Within HSE06 ΔSCF on r²SCAN geometries, a Zr–C defect pair (Zr(Ga)–C(O)) in monoclinic gallia (charge -1, on the Ga site with 6 O at 1.94 to 2.08 Å and the O site with 4 Ga at 1.87 to 2.08 Å, atom: Ga with 1 C at 1.93 Å and 5 O at 1.93 to 2.46 Å, 1.9 Å from the defect) (remark: such values missed their lab check, which had only other elements) is found to have a Ga 2p core-level shift relative to the same site in the perfect crystal of -1.11 eV and a Ga 2p XPS chemical shift vs. the mean of all gallium sites in the defect-free crystal of -1.16 eV. Within LAK ΔSCF on r²SCAN geometries, a Ga atom (neighbours O at 1.83, 1.84, 1.85 and 1.88 Å; nearest metal Zn at 3.09 Å; 2.07 Å from the defect) at an O vacancy (charge +2; the missing O was bonded to 3 Ga; nearest metals Ga at 2.1 Å, Ga at 2.1 Å, Ga at 2.6 Å, Ga at 2.8 Å and Zn at 2.9 Å) in a-GaZnO (Ga:Zn = 2:1) (remark: not checked against measurements; a learned potential made the glass; without the cell's charged background, about 0.2 eV higher per unit of positive charge) is found to have a ΔBE(Ga 2p) relative to the Ga mean in the defect-free film of 0.58 eV. Within LAK ΔSCF on r²SCAN geometries, a Ga atom (neighbours O at 1.83, 1.84, 1.85 and 1.89 Å; nearest metal Zn at 3.24 Å) in amorphous 1:4:1 indium-gallium-zinc oxide (defect-free, quenched sample 3) (remark: not checked against measurements; a learned potential made the glass) is found to have a ΔBE(Ga 2p) relative to the Ga mean in the defect-free film of -0.03 eV.